Calculated properties

DFT (r2SCAN) predicts that SrBiBS4 (C2/m, monoclinic) has a mean distance from Sr to its 9 nearest neighbours of 3.253 Å.
DFT (r2SCAN) gives BaSrBr2I2 (Imma) a mean distance from Sr to its 9 nearest neighbours of 3.486 Å.